Task: estimate the PBEsol ΔSCF on r²SCAN+rVV10 geometries result for a C atom (in C3H9HfO3; bonded to 3 H and O; C-O 1.40 Å; one of 2 alike) of reacted Hf(OMe)4 (split into C3H9HfO3 (on O and Si) and CH3O (on Si)) on SiO$_{2}$ (amorphous, dried, strained and exposed Si, free OH: 1.4/nm²) (adsorbed at a surface density of 0.69 × 10¹⁴ per cm²) (remark: its lab check passed, but had no case like this; one small patch, and a learned potential made the glass; the surface is metastable, as it has a lower form; other products may be lower).
Answer: core-level C 1s binding energy (from the vacuum level of the adsorbate-free surface, calibrated to one measured line) 291.62 eV